Ga2SSe2 (space group Cc), neutral Se vacancy (site 1 of 2), 30-atom cell, from the pure elements by OFR2 (remark: doubtful: it includes the strain energy of another functional's geometry) -> E_f 2.79 eV
HfGeO4(100) slab (space group #125), 5.1 Å film by PBEsol -> γ_surf 0.93 J/m2
Fe3Al4 (space group #12) by PBEsol+DMFT -> largest persistent d-electron local moment in the paramagnet 1.461 μ_B, instantaneous d-shell moment (maximum over sites) 2.101 μ_B
Ba2CaMgCd2P2As2 (space group #8) by r2SCAN -> orientationally averaged effective hole mass (harmonic average) 0.326 m0, modulus of rigidity (Hill average) 30.35 GPa, VRH Young's modulus 75.71 GPa, excess enthalpy over a mechanical mixture of Cmc21 BaCaCdPAs and Cmc21 BaMgCdPAs -1.148 meV atom⁻¹, Hill-averaged Poisson ratio 0.247, aggregate compressional wave velocity VP 4.304 km/s
V2Pd (space group #227), neutral vanadium antisite on the palladium site, 24-atom cell by r2SCAN -> mean outward NN displacement Δr around the defect -0.014 Å, maximum host-atom displacement 0.027 Å
Sc2BiSbTe6 (space group #8), neutral scandium vacancy (VSc) (site 1 of 2), 30-atom cell, from the pure elements by MACE-MPA-0 (machine-learned potential) (remark: doubtful: it includes the strain energy of another functional's geometry) -> E_f 4.13 eV
Tl2InN3O6 (space group C2) by rSCAN -> orientationally averaged effective hole mass (harmonic average) 1.620 m0
VMoRu(101) slab (space group #129), 11.5 Å film by r2SCAN+SOC -> E_vac − EF 3.96 eV
V2CrB6 (space group #191), vanadium-site tantalum (Ta(V)), 1 in 12 by r2SCAN -> lattice constant a 5.167 Å, c 3.060 Å, average distance from the impurity site to the 12 nearest atoms 2.344 Å, ΔV_atom/V_atom 1.247 %
Hf2CoSn (space group P21/m), (010) surface, 7.2 Å film by SevenNet-0 (machine-learned potential) -> γ_surf 1.49 J/m2
tetragonal H4NI, 2D form, 2 layers by HSE06+D3 -> conduction-band effective mass 0.39 m0
gamma-TiAl (space group P4/mmm), Ba substituting for Ti, 1 in 16 by PBEsol+SOC -> DOS near EF (about ±0.4 eV) 0.912 states/eV per atom
PrSn3, slab model of the (111) surface, about 8 Å thick, with Pb for the outermost Sn by PBEsol -> spin polarisation near the Fermi level 76.62 %, largest single-site spin moment (m_max) 2.174 μ_B
OsOCl2 (space group #71), 2D form, 3 layers by LDA -> DOS near EF (about ±0.2 eV) 0.220 states/eV per atom
MoNi7 (space group Fm-3m) by WC -> DOS near EF (about ±0.4 eV) 1.442 states/eV per atom, spin polarisation near the Fermi level -12.09 %, largest single-site spin moment (m_max) 0.443 μ_B
Ti2GaC MAX phase (space group P63/mmc), O substituting for C, 1 in 8 by r2SCAN -> substitution energy -3.53 eV
TaSn4S6Se4 (space group #156), sulfur-site phosphorus (PS) (site 6 of 6), 1 in 18 by r2SCAN+D3(BJ) -> substitution energy 2.23 eV
VSi2 (space group #153) by r2SCAN+SOC -> DOS near EF (about ±0.4 eV) 0.441 states/eV per atom
BaPdO3 (space group #12) by vdW-DF-cx -> orientationally averaged effective hole mass (harmonic average) 2.270 m0
CaTi2Ir3 (space group #123) by r2SCAN -> lattice constant a 3.061 Å, c 10.60 Å, density 11.91 g/cm3, average nearest-neighbor distance ⟨dNN⟩ 2.678 Å, min. internuclear distance 2.567 Å
FePd3 (space group #139) by r2SCAN+SOC -> DOS near EF (about ±0.2 eV) 0.548 states/eV per atom, largest single-site spin moment (m_max) 3.472 μ_B, magnitude of the largest atomic orbital magnetic moment 0.053 μ_B; vs measured: FePd3 (Pm-3m): ordered moment = 3 μB (for Fe, atomically ordered, neutron diffraction)
Li4Sn2SO5 (space group Cm) by PBEsol (remark: doubtful) -> orientationally averaged effective hole mass (harmonic average) 4.866 m0
Mn3Ir(111) slab (space group #221), 8.2 Å film by v2-sregTM (remark: doubtful: the cells may be in different spin or electronic states, so their differences needn't come from the stated change) -> total magnetic moment per atom 0.14 Bohr magnetons per atom
PbSe2(110) slab (space group #205), 5.1 Å film by r2SCAN -> γ_surf 0.25 J/m2
Hf4BiAsP2 (space group P-6m2), (11-20) surface, 9.3 Å film by r2SCAN -> average nearest-neighbor distance ⟨dNN⟩ 2.561 Å, slab thickness between the outermost nuclei 8.602 Å, min. internuclear distance 2.442 Å
Fe12CoNiPt2 (space group #139) by EAM (force field) -> vt (polycrystal) 2.777 km/s, θD^el 410.1 K
Os2AlInO8 (space group P-1) by PBEsol (remark: doubtful) -> formation energy from the elements -1.54 eV atom⁻¹
Ba2YbReO6 (space group #225), neutral ytterbium vacancy (VYb), 40-atom cell, from the pure elements by r2SCAN (remark: doubtful: the run may have ended in a false, metastable or unconverged electronic or spin state) -> E_f 4.82 eV
Ti6PdSn (space group #200) by r2SCAN -> DOS near EF (about ±0.4 eV) 1.116 states/eV per atom
Ni6TiSiGe3 (space group #187) by MACE-MPA-0 (machine-learned potential) -> volume per atom 12.7 Å^3/atom
LaAg2O4 (space group #88) by HSEsol -> DOS near EF (about ±0.4 eV) 0.313 states/eV per atom
LaAgCdP2 (space group #156), neutral phosphorus vacancy (VP) (next to 3 Ag, 1 Cd and 3 La), 45-atom cell, from the pure elements by WC (remark: doubtful: it includes the strain energy of another functional's geometry) -> E_f 2.69 eV